r²SCAN predicts that Sr2Sn3Ge in Imm2 has an electron occupation of the 5s subshell per tin atom of 1.5, a tin 5s band centre (filled states only, Fermi level at zero) of -7.27 eV, an electron occupation of the 5p subshell per tin atom of 3.1, a tin 5p band centre (filled states only, Fermi level at zero) of -2.51 eV, an electron occupation of the 4s subshell per germanium atom of 1.6 and a germanium 4s band centre (filled states only, Fermi level at zero) of -8.36 eV.
r2SCAN+rVV10 gives triclinic C₂₂H₃₆CoN₆O₁₂ in P1̄ an electron occupation of the 2p subshell per carbon atom of 2.5, a C 2p-band center vs. VBM (occupied states) of -6.00 eV, an electron occupation of the 2p subshell per oxygen atom of 4.7 and an O 2p-band center vs. VBM (occupied states) of -4.66 eV.
r2SCAN+U gives Cr4O3F9 in P1 an electron occupation of the 3d subshell per chromium atom of 3.8, a Cr 3d-band center vs. VBM (occupied states) of -3.38 eV, an electron occupation of the 2p subshell per oxygen atom of 4.6, an O 2p-band center vs. VBM (occupied states) of -3.55 eV, an electron occupation of the 2p subshell per fluorine atom of 5.6 and a F 2p-band center vs. VBM (occupied states) of -4.41 eV.
r2SCAN+rVV10 gives Cs2GeSe3 in C2/m an electron occupation of the 5p subshell per cesium atom of 6.0, a Cs 5p-band center vs. VBM (occupied states) of -7.74 eV, an electron occupation of the 4s subshell per germanium atom of 1.3, a Ge 4s-band center vs. VBM (occupied states) of -9.09 eV, an electron occupation of the 4p subshell per germanium atom of 2.3 and an electron occupation of the 4p subshell per selenium atom of 4.8.
r²SCAN gives rhombohedral LiLuSe₂ in R3̄m an electron occupation of the 5d subshell per lutetium atom of 1.9, an electron occupation of the 4f subshell per lutetium atom of 14, a Lu 4f-band center vs. VBM (occupied states) of -4.28 eV, an electron occupation of the 4p subshell per selenium atom of 4.9 and a Se 4p-band center vs. VBM (occupied states) of -2.03 eV.
r²SCAN gives trigonal LaScMoO₆ in P312 an electron occupation of the 4d subshell per molybdenum atom of 3.3, a Mo 4d-band center vs. VBM (occupied states) of -3.99 eV, an electron occupation of the 2p subshell per oxygen atom of 4.8 and an O 2p-band center vs. VBM (occupied states) of -1.79 eV.
r2SCAN+rVV10 gives triclinic C₁₉H₁₆N₂ in P1̄ an electron occupation of the 2p subshell per carbon atom of 2.8, a C 2p-band center vs. VBM (occupied states) of -5.08 eV, an electron occupation of the 1s subshell per hydrogen atom of 0.7, a H 1s-band center vs. VBM (occupied states) of -5.92 eV, an electron occupation of the 2p subshell per nitrogen atom of 3.7 and a N 2p-band center vs. VBM (occupied states) of -5.10 eV.
r²SCAN gives cubic AgGaCr₄Se₈ in F4̄3m an electron occupation of the 4d subshell per silver atom of 9.8, an Ag 4d-band center vs. VBM (occupied states) of -3.62 eV, an electron occupation of the 4s subshell per gallium atom of 1.1, a Ga 4s-band center vs. VBM (occupied states) of -7.47 eV, an electron occupation of the 4p subshell per gallium atom of 1.6 and an electron occupation of the 3d subshell per chromium atom of 4.7.
r²SCAN predicts that trigonal CaTaAsO₆ in P3̄1c has an electron occupation of the 2p subshell per oxygen atom of 5.0 and an O 2p-band center vs. VBM (occupied states) of -2.06 eV.
r²SCAN gives trigonal Ba₃PaZr₂O₉ in P3̄m1 an electron occupation of the 4d subshell per zirconium atom of 1.8, a zirconium 4d band centre (filled states only, Fermi level at zero) of -6.72 eV, an electron occupation of the 2p subshell per oxygen atom of 5.0 and an oxygen 2p band centre (filled states only, Fermi level at zero) of -5.70 eV.
r²SCAN gives tetragonal YMn₂Ge₂ in I4/mmm an electron occupation of the 4d subshell per yttrium atom of 2.1, an yttrium 4d band centre (filled states only, Fermi level at zero) of -2.77 eV, an electron occupation of the 3d subshell per manganese atom of 5.6, a manganese 3d band centre (filled states only, Fermi level at zero) of -3.11 eV, an electron occupation of the 4s subshell per germanium atom of 1.4 and a germanium 4s band centre (filled states only, Fermi level at zero) of -9.39 eV.
r²SCAN predicts that cubic CeCd₃ in Fm3̄m has an electron occupation of the 5d subshell per cerium atom of 3.2, a cerium 5d band centre (filled states only, Fermi level at zero) of -2.04 eV, an electron occupation of the 4f subshell per cerium atom of 1.2, a cerium 4f band centre (filled states only, Fermi level at zero) of -0.62 eV, an electron occupation of the 4d subshell per cadmium atom of 9.9 and a cadmium 4d band centre (filled states only, Fermi level at zero) of -9.23 eV.
r²SCAN gives tetragonal ZrNi₁₂Al₃ in P4/mmm an electron occupation of the 4d subshell per zirconium atom of 3.3, a zirconium 4d band centre (filled states only, Fermi level at zero) of -3.18 eV, an electron occupation of the 3d subshell per nickel atom of 8.9, a nickel 3d band centre (filled states only, Fermi level at zero) of -2.04 eV, an electron occupation of the 3p subshell per aluminum atom of 2.4 and an aluminum 3p band centre (filled states only, Fermi level at zero) of -4.32 eV.
r2SCAN+U gives KV(SO4)2 in C2/m an electron occupation of the 2p subshell per oxygen atom of 4.9 and an O 2p-band center vs. VBM (occupied states) of -4.28 eV.
r2SCAN+rVV10 gives rhombohedral AuBi₂As in R3̄m an electron occupation of the 4s subshell per arsenic atom of 1.8, an arsenic 4s band centre (filled states only, Fermi level at zero) of -10.66 eV, an electron occupation of the 4p subshell per arsenic atom of 3.5 and an arsenic 4p band centre (filled states only, Fermi level at zero) of -3.00 eV.
r²SCAN gives monoclinic Pt₂As in C2/m an electron occupation of the 5d subshell per platinum atom of 8.9, a platinum 5d band centre (filled states only, Fermi level at zero) of -3.56 eV, an electron occupation of the 4s subshell per arsenic atom of 1.7, an arsenic 4s band centre (filled states only, Fermi level at zero) of -11.96 eV, an electron occupation of the 4p subshell per arsenic atom of 3.3 and an arsenic 4p band centre (filled states only, Fermi level at zero) of -5.05 eV.
r²SCAN gives tetragonal Y₂TaPt₃Si₄ in P4̄m2 an electron occupation of the 3p subshell per silicon atom of 2.9 and a silicon 3p band centre (filled states only, Fermi level at zero) of -4.14 eV.
r2SCAN+rVV10 predicts that Zn2(O2)F4 in C2/m has an electron occupation of the 3d subshell per zinc atom of 10, a Zn 3d-band center vs. VBM (occupied states) of -4.63 eV, an electron occupation of the 2p subshell per oxygen atom of 3.7, an O 2p-band center vs. VBM (occupied states) of -4.69 eV, an electron occupation of the 2p subshell per fluorine atom of 5.8 and a F 2p-band center vs. VBM (occupied states) of -4.36 eV.
r²SCAN gives tetragonal TiNi₁₄Si in P4/mmm an electron occupation of the 3d subshell per titanium atom of 3.0, a titanium 3d band centre (filled states only, Fermi level at zero) of -2.88 eV, an electron occupation of the 3d subshell per nickel atom of 8.8, a nickel 3d band centre (filled states only, Fermi level at zero) of -2.29 eV, an electron occupation of the 3p subshell per silicon atom of 3.2 and a silicon 3p band centre (filled states only, Fermi level at zero) of -5.12 eV.
r²SCAN gives tetragonal ordered Ni₃Sn₀.₅Si₀.₅ in P4/mmm an electron occupation of the 3p subshell per silicon atom of 3.0 and a silicon 3p band centre (filled states only, Fermi level at zero) of -5.04 eV.
r2SCAN+rVV10 gives SrPd2Bi2 in P4/nmm an electron occupation of the 4d subshell per palladium atom of 9.4, a palladium 4d band centre (filled states only, Fermi level at zero) of -3.04 eV, an electron occupation of the 6s subshell per bismuth atom of 1.8, a bismuth 6s band centre (filled states only, Fermi level at zero) of -11.21 eV, an electron occupation of the 6p subshell per bismuth atom of 3.6 and a bismuth 6p band centre (filled states only, Fermi level at zero) of -3.06 eV.
r2SCAN+rVV10 predicts that C6H17GeN3S3 in P-1 has an electron occupation of the 4p subshell per germanium atom of 2.1, a Ge 4p-band center vs. VBM (occupied states) of -5.10 eV, an electron occupation of the 2p subshell per carbon atom of 2.8, a C 2p-band center vs. VBM (occupied states) of -5.92 eV, an electron occupation of the 3p subshell per sulfur atom of 4.7 and a S 3p-band center vs. VBM (occupied states) of -1.33 eV.
r²SCAN predicts that rhombohedral Na₂TlInF₆ in R3 has an electron occupation of the 6s subshell per thallium atom of 1.8, a Tl 6s-band center vs. VBM (occupied states) of -1.83 eV, an electron occupation of the 6p subshell per thallium atom of 0.4, a Tl 6p-band center vs. VBM (occupied states) of -2.77 eV, an electron occupation of the 5s subshell per indium atom of 0.4 and an In 5s-band center vs. VBM (occupied states) of -5.16 eV.
r²SCAN gives Y2RuGe in Amm2 an electron occupation of the 4p subshell per germanium atom of 3.1 and a germanium 4p band centre (filled states only, Fermi level at zero) of -2.61 eV.